rev-vdW-DF2 run on HfBiH (No. 129) finished: D_calc = 11.66 g/cm3, energy above the lowest-energy combination of other phases = 24 meV per atom, density of states at the Fermi level = 0.31 per eV per atom
r²SCAN run on SrRhSi (Pnma) finished: D_calc = 6.11 g/cm3, energy above the lowest-energy combination of other phases = 197 meV per atom, cohesive energy (E_coh) = 4.62 eV per atom, density of states at the Fermi level = 0.48 per eV per atom
r2SCAN+U run on CdMn2O3 (No. 44) finished: D_calc = 5.26 g/cm3, energy above the lowest-energy combination of other phases = 45 meV per atom
r2SCAN+rVV10 run on BaZnBi2 (No. 139) finished: D_calc = 8.16 g/cm3, energy above the lowest-energy combination of other phases = 1 meV per atom, cohesive energy (E_coh) = 2.87 eV per atom, density of states at the Fermi level = 0.14 per eV per atom [experiment: density 7.98 g/cm³ (SrZnBi2 type, single crystal, X-ray density, X-ray diffraction)]
r²SCAN run on Sr2LaNbO6 (P21) finished: D_calc = 5.58 g/cm3, energy above the lowest-energy combination of other phases = 5 meV per atom, cohesive energy (E_coh) = 6.40 eV per atom
r2SCAN+rVV10 run on Nb2O4IBr (No. 6) finished: D_calc = 5.18 g/cm3, energy above the lowest-energy combination of other phases = 1 meV per atom, cohesive energy (E_coh) = 5.79 eV per atom
r2SCAN+U run on LuTiO3 perovskite finished: D_calc = 7.97 g/cm3, energy above the lowest-energy combination of other phases = -10 meV per atom
r2SCAN+rVV10 run on Na2ZrS3 (No. 12) finished: D_calc = 3.12 g/cm3, cohesive energy (E_coh) = 4.64 eV per atom